Calculated properties

| Compound | Symmetry | System | Method | Surface energy σ [J m-2] |
|---|---|---|---|---|
| (10-10) PtNi2Al3 surface | No. 164 | 3.6 Å film | r2SCAN meta-GGA | 2.0 |
| (010) SrMgZn2F8 surface | No. 65 | 7.0 Å film | HSE06 hybrid DFT | 0.3 |